Computed values

HSE06 ΔSCF on r²SCAN geometries predicts that the B–vacancy complex (BMg–VO) in magnesia (charge +3, atom: Mg with 5 O at 1.96 to 2.18 Å, 2.3 Å from the defect) (remark: such values missed their lab check, which had only other elements; the frozen core may make Mg's shifts 10 to 20% too large) has a Mg 2p binding energy shift with respect to the pristine bulk of 1.70 eV.
r²SCAN+rVV10 gives a shorted capacitor of wurtzite Al0.67Sc0.33N (0001) between Mo(110) electrodes (8 cation planes thick, ordered alloy with zigzag chains of the rarer cation, bcc Mo strained to fit the film, abrupt single-domain model, polarized from bottom to top, with one N vacancy in the layer of cation plane 5 from the bottom, one per 83 Å², neutral cell) (remark: not checked against measurements) an E_f(vacancy) (vs. N2 at 0 K, uncorrected) of 4.77 eV, a number of electrons accepted from the defect by the atoms of the bottom electrode itself, from Bader charge analysis of 0.20 and a defect-to-top-electrode electron transfer (Bader, electrode atoms only) of 0.05.
r²SCAN gives cerium-doped Hf0.5Zr0.5O2, antipolar orthorhombic phase (Pbca), dopant concentration 12.5% of cation sites (clamped to the polar phase's (111) plane at -2% biaxial strain, in its own lowest orientation, one quasi-random Hf14Zr14Ce4O64 cell) (remark: not checked against measurements) a shortest lattice parameter of the pseudocubic cell of 5.059 Å, an intermediate pseudocubic lattice parameter of 5.109 Å and a longest pseudocubic axis of 5.248 Å.
RPBE on r²SCAN geometries gives a knocked-on molybdenum atom in molybdenum(IV) sulfide (2H polytype, bonded to 6 S, 150-atom cell at 0 K, at r2SCAN+rVV10's lattice, kicked along [-1 0.73 0.27 -0.02], 55° from pointing at a bonded neighbour, on a line that passes 0.8 Å from the Mo atom 3.1 Å ahead, one trajectory after a recoil of 42.8 eV) (remark: not checked against measurements) a maximum potential energy along the trajectory relative to the perfect crystal of 31.20 eV.
r²SCAN gives the Ca–vacancy complex (CaAl–VN) in aluminium nitride (net spin 0 μB at charge 0 and 1 μB at charge -1) (remark: such values missed their lab check) a Franck–Condon energy EFC in final charge state 0, from the ground-state geometry of initial charge state -1 of 0.80 eV, a SHR in charge state 0, from the geometry of charge state -1 of 15, an effective vibrational quantum ħΩ at charge 0 along the generalized coordinate Q between charge states 0 and -1 of 46 meV, a Franck–Condon energy EFC in final charge state -1, from the ground-state geometry of initial charge state 0 of 0.78 eV, a SHR in charge state -1, from the geometry of charge state 0 of 14 and an effective vibrational quantum ħΩ at charge -1 along the generalized coordinate Q between charge states 0 and -1 of 47 meV.
one-shot HSE06 on r²SCAN+rVV10 orbitals and geometries predicts that a free-standing (110) film of 6 cation layers cut from rutile (P42/mnm) GeO2 (2×1 cell, bare, doped with 1 Hf for Ge per 36 Å² cell, dopants in the second cation layer) (remark: not checked against measurements; the k-mesh can miss a band edge) has an ionisation energy at the face closer to the dopants of 9.02 eV, an ionization energy at the surface far from the dopants of 9.09 eV, an electron affinity of the surface near the dopants of 5.66 eV, a χ (surface far from the dopants) of 5.73 eV and a computed electronic band gap (counting any surface states) of 3.36 eV.
r²SCAN+rVV10 gives the etch step (*NH)3SiF + HF(g) + HF(g) → (*NH)2SiF2 + *NH2 + HF(g) (HF breaking the Si-N back bond, with a second HF as the proton's relay; NH in place of three of the site's O neighbours) on hydroxylated α-cristobalite SiO2(101) surface with a single-silanol density of 4.9 OH/nm² (1.63 nm² cell) (remark: this method missed its lab check on barriers; a better way to the gas may need less; a higher saddle may lie on the way; the saddle covers only a later part of the step) an overall barrier height with desorption, max(Ej − Ei) for state j after state i of 0.67 eV.
r²SCAN on r²SCAN+rVV10 geometries gives a C atom (in C4H12N2Si; bonded to 2 H and N) of the adsorbed product of the step N-SiH(NMe2)2* + H → N-SiH(NMe2)(NMeCH2)* + H2 (earlier: SiH(NMe2)3 binds at N-H and loses NMe2 as HNMe2) on (0001) surface of β-Si3N4 with NH2 and NH coverages of 6.0 and 6.0 nm⁻² (coverage 0.67 per nm²) (remark: the product may have lower forms; less sure, as electrons probably drifted into a level that the hole pulls down) an atoms-in-molecules (AIM) charge on C with the core vacancy present and its charge counted of -0.64 e, a m_spin at the C site (core hole present) of 0.24 μ_B and a number of electrons gained by the adsorbate on core-hole formation from Bader analysis, which overestimates the charge transfer of 0.19.
DD-PBE0 on HSE06 geometries gives Ru on Zr's site in monoclinic ZrO2 (space group P21/c) (charge -3, spin 1/2, about C1 symmetry, nucleus: O with 2 Zr at 1.92 to 2.00 Å, 2.89 Å from the atom with the most spin) (remark: this charge is never the stable one; the sign means little, as η is near 1) a ¹⁷O quadrupolar coupling constant CQ of 1.28 MHz.
r²SCAN+rVV10 predicts that a C atom (bonded to H and 2 C) of intact adsorbed acetylacetone (enol) on In2O3(111) (bixbyite, clean surface) (coverage 0.56 per nm²) (remark: at best metastable, as a reacted form is lower) has a bond distance R(C–H) of 1.08 Å, a shortest C–C bond of 1.35 Å, an upper end of the C–C bond-length range of 1.50 Å and a vertical distance above the highest heavy atom of the adsorbate-free surface of 1.9 Å.
r²SCAN+rVV10 gives the reaction Ge-H* + AlCl3 → Ge-Cl* + AlHCl2 (ligand's swap with surface hydrogen) on H-covered Ge(100)-(2×1) at 1 ML (one H per dimer atom) (1.28 nm² cell) (remark: not checked against measurements) a reactant adsorption energy (negative if bound) of -0.87 eV, a reaction energy after desorption of the gaseous product, relative to the separated reactants of 0.74 eV, an energy of the adsorbed products relative to the separated reactants, before desorption of -0.33 eV and a ΔE_des of the gaseous product of 1.07 eV.
harmonic transition-state theory on rev-vdW-DF2 predicts that the reaction Zr(MeCp)* → Zr* + (MeCp)* on Al-terminated D023-ZrAl3(110) (remark: this method missed its lab check on barriers) has a log10 kf(200 °C) in s⁻¹ of -11.9, a log10 kf(300 °C) in s⁻¹ of -7.7, a log10 kf(400 °C) in s⁻¹ of -4.8 and a log10 of the reverse rate coefficient in s⁻¹ per surface site at 300 °C, for unit coverages of the reacting species of 8.9.